Simulation summary

According to DFT (LDA), AgAlSTe (I2_12_12_1, No. 24) has a volume per atom of 24.3 Å3/atom.

At the DFT-HSE06 level, MgHgZnSSe2 (Cc, No. 9) shows a volume per atom of 24.9 Å3/atom.

According to DFT-PBEsol, LaZr3 (Cmmm, No. 65) has a volume per atom of 24.1 Å3/atom.

At the DFT-PBEsol level, PtAu (P63/mmc) shows a volume per atom of 16.0 Å3/atom.

At the CAM-B3LYP level, Tl2MnSnS4 (I-42m) shows a volume per atom of 27.1 Å3/atom.

At the PET-OMat-S (machine-learned potential) level, MnGaGe (P4/nmm, No. 129) ((100) in-plane biaxial strain of -1.2%) shows a volume per atom of 15.0 Å3/atom.

At the HSE06+D3(BJ) level, BiRhI6 (C2) shows a volume per atom of 35.9 Å3/atom.

At the DFT-PBEsol level, YAsTe (P4/nmm, No. 129) (at 3 GPa) shows a volume per atom of 23.2 Å3/atom.

At the DFT-r2SCAN level, Ag2InGaSe2Te2 (C2) (+1% biaxial strain in the (001) plane) shows a volume per atom of 29.7 Å3/atom.

According to HSE06+D3(BJ), HfZr3Se6Te2 (P3m1, No. 156) ((0001) in-plane biaxial strain of -0.75%) has a volume per atom of 24.5 Å3/atom.

According to r2SCAN+D3(BJ)+SOC, SbN2SeS (C2/m) has a volume per atom of 24.1 Å3/atom.

At the vdW-DF level, hexagonal Sb2Te (uniaxial strain ε = -0.8% along [1-100]) shows a volume per atom of 37.0 Å3/atom.